Calculations on chalcopyrite CuAlS2 in I-42d ((110) biaxial strain, ε∥ = +3%, ε⊥ = 0) with HISS yield a calculated lowest direct band-gap energy E_dir of 3.598 eV, a strain energy of 19.53 meV/atom and a ⟨σ∥⟩ (tension positive) of 5.255 GPa. In the lab, unstrained CuAlS2 (chalcopyrite, I-42d) shows a band gap of 3.5 eV.

Calculations on Zn2Ga2O5 in R3m with r2SCAN+D4 yield a calculated band gap of 1.76 eV.

Calculations on ε-Au3In with DFT-PBEsol yield a DOS near EF (about ±0.2 eV) of 0.304 states/eV per atom.

Calculations on NbV7Ru4 in Cm with DFT-PBEsol yield a mean nearest-neighbour (NN) distance of vanadium for a coordination number of 8 of 2.582 angstrom and a mean nearest-neighbour (NN) distance of niobium for a coordination number of 8 of 2.618 angstrom.

Calculations on CdZn3S3Te in P3m1 (uniaxial [1-100] strain of +1.5%) with DFT-HSE06 (remark: without LO-TO splitting) yield a highest-frequency Γ mode without LO–TO splitting of 330 cm^-1.

With DFT-r2SCAN, we obtain for Zr2Pt2GePb in R3m an E_form of -0.99 eV per atom.

Calculations on Sc3Zn2Ga in P-3m1 (+0.8% (0001) biaxial strain) with PET-OMat-S (machine-learned potential) yield a strain energy of 1.404 meV/atom and a ⟨σ∥⟩ (tension positive) of 1.468 GPa.

With MACE-MPA-0 (machine-learned potential), we obtain for Li2TlAsO4 in I-42m a Voigt–Reuss–Hill shear modulus of 14.22 GPa, a Hill-averaged Young's modulus of 39.17 GPa, an elastic modulus C11 of 83.31 GPa, an elastic modulus C12 of 55.75 GPa, an elastic modulus C13 of 36.36 GPa and an elastic modulus C33 of 67.16 GPa.

Calculations on Cu2TeBr6 in R-3 with DFT-r2SCAN (remark: doubtful: it includes the strain energy of another functional's geometry) yield an E_form of -0.50 eV per atom.

Calculations on Ba4N2HI in R-3m with r2SCAN+D3(BJ)-ATM yield a static relative permittivity of 52.2.

Calculations on ordered In0.25Ga0.75N in P-4m2 (+2.25% axial strain along [100] at fixed cross-section) with DFT-r2SCAN yield a strain energy of 6.191 meV/atom and a σ (uniaxial, tension positive) of 7.143 GPa.

With r2SCAN+SOC, we obtain for La3Y3In2GaGe3 in C2 a volume per atom of 27.0 Å³/atom.

With DFT-r2SCAN, we obtain for Ca2Rh3Cd in R-3m a density of 7.335 g/cm³, an average nearest-neighbor distance ⟨dNN⟩ of 2.856 angstrom, a cell length a of 5.466 angstrom, a lattice constant c of 13.15 angstrom and an average Cd-site bond length (6 nearest neighbors) of 2.701 angstrom.

With PBEsol+SOC, we obtain for Ca2CoO3 in P-3m1 a total magnetic moment per atom of 0.50 μB per atom.

With r2SCAN+rVV10, we obtain for MoVTe4 in P-6m2 an E_form of -0.36 eV per atom.

With DFT-PBEsol, we obtain for Ta3Au in P4/mmm (remark: without LO-TO splitting) a highest-frequency Γ mode without LO–TO splitting of 179 cm^-1.

Calculations on YCuSn in P63mc (lattice fixed to that of YAuSn) with DFT-r2SCAN (remark: without LO-TO splitting) yield a highest-frequency Γ mode without LO–TO splitting of 176 cm^-1.

Calculations on Ca2RhPdZn in Cm with HSEsol yield a calculated band gap of 0.00 eV.

Calculations on RbCaSbCl6 in P312 with DFT-r2SCAN yield an electron effective mass m* of 1.27 mₑ.

Calculations on HfZrRu2Sb2 in P-4m2 with optB88-vdW yield a K0 of 137 GPa.

With DFT-r2SCAN, we obtain for Sr2Ag2AsPO8 in Amm2 a volume per atom of 14.6 Å³/atom.

With PET-OMat-S (machine-learned potential), we obtain for NbCoPb in F-43m a K0 of 130 GPa.

With rMGGAC, we obtain for SrCa2As2 in P-3m1 (remark: doubtful: the run may have ended in a false, metastable or unconverged electronic or spin state) a calculated lowest direct band-gap energy E_dir of 2.458 eV.

With DFT-PBEsol, we obtain for Ti3C in Cmcm an E_form of -0.41 eV per atom.